baddeleyite-type HfO2, Ba incorporated on the Hf sublattice complexed with Nb incorporated on the Hf sublattice, charge -2, spin 1/2, about C1 symmetry, nucleus: O with 3 Hf at 2.02 to 2.38 Å, 1 O at 2.32 Å and 1 Nb at 2.38 Å, 2.38 Å from the atom with the most spin by r2SCAN on HSE06 geometries → ¹⁷O quadrupole coupling constant 1.63 MHz, spin density integrated over the atom's Voronoi cell 0.024 electrons